Crystal, Case, Theory, Remark, Result
polar Pca2₁ ZrO₂ containing In on 6.25% of cation sites together with compensating O-site vacancies on 1.56% of O sites, "(111) growth plane, 0% biaxial strain, disorder represented by a single quasi-random Zr₃₀In₂O₆₃ supercell", DFT (LDA), not checked against measurements, "mean static dielectric constant at fixed strain 24.3; static dielectric constant normal to the film at fixed strain 24.1; mean high-frequency relative permittivity 5.44; static dielectric tensor component ε11 at fixed strain, with 1 along the long axis a 20.8; εb at fixed strain (static) 25.7; static relative permittivity εr along the polar c-axis at constant strain 26.3"
monoclinic ZrO₂ (P21/c), "lattice-matched to the polar phase's (011) plane under +2% biaxial strain, in its own preferred orientation by energy", DFT (LDA), not checked against measurements, "mean static dielectric constant at fixed strain 21.6; static permittivity normal to the film (at fixed strain, with its long axis at about 45° to the film's normal, its twofold axis in the film's plane and the normal within its obtuse angle) 22.8; mean high-frequency relative permittivity 5.54; smallest principal value of εr^S (static) 19.8; middle principal static relative permittivity at fixed strain 21.8; highest principal component of the static clamped-strain permittivity 23.3"
monoclinic (P21/c) ZrO2 with N on 3.12% of the anion sites and H on 3.12% of the anion sites, "stress-free, Zr32O60N2H2 cell", DFT-PBEsol, -, mean static dielectric constant at fixed strain 20.3; smallest principal value of εr^S (static) 17.2; middle principal static relative permittivity at fixed strain 21.4; highest principal component of the static clamped-strain permittivity 22.4
perovskite polymorph of LaLuO₃, "(001) thin film, -1% in-plane biaxial strain, P21/m, pseudocubic setting with a ≤ b, single domain, clamped cell, 0 K", DFT-PBEsol, not checked against measurements, mean static dielectric constant ε0 30.4; total (electronic + ionic) out-of-plane dielectric constant 30.3; static relative permittivity along the a axis 25.8; static relative permittivity along the b axis 35.1; static relative permittivity along the c axis 30.2
"coherent, periodic (001) multilayer of perovskite-phase SrTiO₃ and BaTiO₃", "1 and 3 cation planes in turn, stress-free, space group Cm, pseudocubic axes a ≤ b, single domain at 0 K and fixed strain", r2SCAN+rVV10 with PBEsol's Born charges and ε∞, "this method missed its lab check; functionals disagree over twofold along one direction; the cell is polar, so this may be a frozen ferroelectric's response; omits the quantum motion that keeps real SrTiO3 non-polar", mean static dielectric constant ε0 68.1; static permittivity ε⊥ perpendicular to the layers 58.9; static relative permittivity along the a axis 72.7; static relative permittivity along the b axis 72.7; static relative permittivity along the c axis 58.9
perovskite cell of 4 SrTiO₃ units with 1 of its titanium atoms replaced by zirconium, "stress-free, space group P1, pseudocubic axes a ≤ b ≤ c, single domain at 0 K and fixed strain", r2SCAN+rVV10 with PBEsol's Born charges and ε∞, "this method missed its lab check; the cell is polar, so this may be a frozen ferroelectric's response; its symmetry isn't settled; omits the quantum motion that keeps real SrTiO3 non-polar", mean static dielectric constant ε0 139; static relative permittivity along the a axis 192; static relative permittivity along the b axis 179; static relative permittivity along the c axis 47.2
HfO₂:Mg (3.12 cat%) in the monoclinic P21/c phase with compensating V_O on 1.56% of sites, "epitaxially strained to the (001) plane of the polar phase at -2% biaxial strain, in its own lowest-energy orientation, single Hf₃₁MgO₆₃ SQS", DFT (LDA), not checked against measurements, "mean static dielectric constant at fixed strain 16.4; static relative permittivity perpendicular to the film plane, strain held fixed, long axis along the normal and twofold axis lying in the plane 14.2; mean high-frequency relative permittivity 4.95; smallest principal value of εr^S (static) 13.8; middle principal static relative permittivity at fixed strain 17.2; highest principal component of the static clamped-strain permittivity 18.2"
tetragonal (P42/nmc) HfO2 with uncompensated vacancies on 3.12% of the O sites, "clamped to the polar phase's (111) plane at -2% biaxial strain, in its own lowest orientation, Hf32O62 cell", DFT-PBEsol, "the same calculation in r2SCAN+rVV10 missed its lab check; the tetragonal cell is distorted, and is tetragonal only on average", "mean static dielectric constant at fixed strain 23.1; clamped out-of-plane static dielectric constant, with the fourfold axis tilted about 55° from the normal 18.9; smallest principal value of εr^S (static) 16.7; middle principal static relative permittivity at fixed strain 21.7; highest principal component of the static clamped-strain permittivity 31.0"